Simulation summary

Within optPBE-vdW, PtSnS2Te2 [P3m1] is found to have a compression modulus of 28 GPa.
Mg3Zn3Te5Se [Cm] was studied in rVV10, where its frequency of the lowest Γ-point optical mode (negative values denote imaginary frequencies) equals 42.24 cm-1.
TiZn [P4/nmm] was studied in rMS-RPBEl (remark: doubtful), where its electronic density of states near the Fermi level (within about 0.2 eV) equals 0.852 states/eV per atom and its ⟨vF⟩ equals 2.675 10⁵ m/s.
Within HSE06, Ru2NiPdP2 [P-4m2] is found to have a theoretical energy band gap of 0.00 eV.
Al2PSb [R3m] was studied in CAM-B3LYP, where its theoretical energy band gap equals 3.69 eV.
Zn3HgS4 [P-43m] was studied in PET-OMat-S (machine-learned potential), where its lattice thermal conductivity (κxx + κyy + κzz)/3 at 300 K equals 4.705 W/mK and its directionally averaged lattice thermal conductivity at 300 K without isotope scattering equals 4.849 W/mK.
Rb2Li2ThO4 [C2/m] ((010) biaxial strain, ε = +2.25%) was studied in r²SCAN+D3(BJ)-ATM, where its static dielectric constant κ equals 13.3.
Within PET-OMAD-S+D3(BJ) (machine-learned potential), Li2MgHfSe4 [P2/m] is found to have a Hill-averaged shear modulus GH of 34.45 GPa, a Hill-averaged Young's modulus of 84.36 GPa, a Poisson's ratio νH in the Hill approximation of 0.224, a vL (polycrystal) of 4.060 km/s, a polycrystalline transverse sound velocity of 2.421 km/s and a Debye temperature from elastic constants of 300.0 K.
KNa5H4F2 [Cmmm] was studied in PBEsol, where its mean high-frequency relative permittivity equals 2.720 and its zero-frequency electronic refractive index (directional average) equals 1.649.
Within r²SCAN, AcRhH6 [R-3m] (ε_biax = -3% in the (0001) plane, all other strains zero) is found to have an energy relative to the unstrained structure of 10.41 meV atom⁻¹ and a mean in-plane stress (negative in compression) of -5.879 GPa.
Within BEEF-vdW, stannite Cu2ZnSiTe4 [I-42m] is found to have a V/N of 28.0 Å3/atom.
Nb2W5 [R-3m] was studied in r²SCAN+SOC, where its theoretical energy band gap equals 0.00 eV.
Within PBEsol, Cd2HgZnSe4 [P3m1] is found to have a compression modulus of 54 GPa.
Within HSE06, Ca2Pd3Al [R-3m] is found to have a frequency of the lowest Γ-point optical mode (negative values denote imaginary frequencies) of 83.58 cm-1.
FeIr4 [R-3m] was studied in HSE03, where its V/N equals 13.8 Å3/atom.
Within mBEEF, Ta3CuAl2 [Pm] (remark: doubtful: it includes the strain energy of another functional's geometry) is found to have a formation energy of -0.05 eV per atom.
Pb2MgSSe2 [Imm2] was studied in TM, where its formation energy equals -0.79 eV per atom.
Na2TlSbSe4 [I-42m] was studied in LDA (remark: doubtful), where its hole effective mass (harmonic mean over directions) equals 0.826 m_0.
Within LDA, MnCo2Sn [Fm-3m] (uniaxially strained by +3% along [110]) is found to have a total magnetic moment per atom of 1.25 μB/atom. In the lab, unstrained MnCo2Sn (Fm-3m) shows a saturation moment per atom of 1.27 μB.
Within r²SCAN+D3(BJ)-ATM, Li2PdF3Cl [Amm2] (remark: doubtful) is found to have a CBM effective mass of 0.88 m_0.
NaLaOsH6 [F-43m] was studied in HSE06, where its elastic stiffness c44 equals 35.13 GPa, its Poisson's ratio νH in the Hill approximation equals 0.260, its vL (polycrystal) equals 4.324 km/s, its polycrystalline transverse sound velocity equals 2.463 km/s and its Debye temperature from elastic constants equals 368.1 K.
Within r²SCAN, AgHg2BSe4 [Pmn2_1] is found to have a formation energy of -0.19 eV per atom.
WOI4 [I4/m] was studied in rVV10, where its compression modulus equals 31 GPa.
Ti3AlB4 [Pmmm] was studied in PET-OMAD-S (machine-learned potential), where its frequency of the lowest Γ-point optical mode (negative values denote imaginary frequencies) equals 209.3 cm-1.